Simulation summary

Compound, Space group, Functional, Remark, Formation energy [eV/atom]
Mo2Ta, Fd-3m, HSE06, -, 0.02
ScInSb2Te6, R3m, rVV10, -, -0.39
Pb2Sn3S2Se3, Imm2, PET-OMat-S (machine-learned potential), -, -0.48
CuAsTe, P-3m1, PET-OMat-S (machine-learned potential), -, -0.01
Hg3S2Se, R3m, PBEsol, -, -0.20
PbTi3B, Pm-3m, mBEEF, -, -0.40
Ru2Ta2CN, Pm, vdW-DF2, -, -0.19
In2Al2GaBAs6, Cm, r2SCAN+D3(BJ), -, -0.29
RuV2TiN2, Imm2, MS-PBEl, doubtful: it includes the strain energy of another functional's geometry, -0.69
ordered GeSSe0.5Te0.5, P3m1, r2SCAN+rVV10, -, -0.15
SnZnSSe, P2/m, optB88-vdW, -, -0.51
CoHf5, P4/mmm, r2SCAN+rVV10, -, -0.04
SnCu, P2/m, PBEsol+D3(BJ), -, 0.11
Ag2Cu3Ni, P-3m1, MS2, doubtful: it includes the strain energy of another functional's geometry, 0.17
AsCl2Br, P1, r2SCAN+D3(BJ), -, -0.80
ordered Ti2Ge0.5Si0.5C, P-6m2, vdW-DF-C09, doubtful: it includes the strain energy of another functional's geometry, -0.94
Ti2WTaSi4, Pmm2, HSE06, doubtful: it includes the strain energy of another functional's geometry, -0.34
AuBaH3, R3m, HSE06, -, -0.37
ordered Ga0.5Al1.5NP, P3m1, PBEsol, -, -0.52
ordered BaIn0.5Al1.5, Cm, BEEF-vdW, doubtful: it includes the strain energy of another functional's geometry, -0.28
In2BaTeSe3, C2, HSE06, -, -1.11
TiHf2N3, Immm, r²SCAN, -, -1.89
Pt2ZrS3Se3, P3m1, rVV10, -, -0.71
Li4Pd4Ge, I4/mmm, PET-OMat-S (machine-learned potential), -, -0.49